{"compound": "Rb2H2S", "space_group": "C2/c", "method": "SevenNet-l3i5+D3(BJ) (machine-learned potential)", "K0 [GPa]": 14}
{"compound": "In3Ga2As2Sb3", "space_group": "R3m", "method": "TASK", "remark": "doubtful: the gap is so narrow that the bands may be crossed or inverted", "calculated lowest direct band-gap energy E_dir [eV]": 0.044}
{"compound": "CaLaIn4", "space_group": "Imm2", "system": "-1% uniaxial strain along [100]", "method": "HSE06", "volume per atom [A^3/atom]": 27.9}
{"compound": "Se4O9", "space_group": "R-3, #148", "method": "HSE06+D3(BJ)", "calculated lowest direct band-gap energy E_dir [eV]": 3.313}
{"compound": "ReIn", "space_group": "P6/mmm", "system": "on the lattice of MnIn", "method": "r²SCAN", "remark": "without LO-TO splitting", "top zone-centre optical mode [cm-1]": 213}
{"compound": "Mg3ZnSTe3", "space_group": "R3m, #160", "method": "AM05", "calculated lowest direct band-gap energy E_dir [eV]": 1.603}
{"compound": "Hg7Se6Te", "space_group": "R3m, #160", "system": "at a pressure of 1 GPa", "method": "r²SCAN", "lowest zone-center optical phonon frequency (negative if imaginary) [cm-1]": 11.95}
{"compound": "NaCl-type CsF", "method": "vdW-DF2", "electron band mass [m_0]": 0.41}